First-principles data

Fe3Pt (No. 194)
functional: PBEsol+DMFT
largest long-lived d-shell local moment in the paramagnetic state: 1.847 μ_B
instantaneous d-shell moment (maximum over sites): 2.438 μ_B
m*/m_band: 4.078